DFT results

CNNb₂ [Imm2], +3% (010) biaxial strain, out-of-plane dimension fixed / LDA / mean density of states in a window of roughly ±0.2 eV centred on E_F: 0.562 states/eV per atom / Fermi velocity averaged over the Fermi surface: 3.207 10⁵ m/s
In₂O (indium suboxide) [Pn3̄m], P = 2 GPa / WC / mean density of states in a window of roughly ±0.2 eV centred on E_F: 0.511 states/eV per atom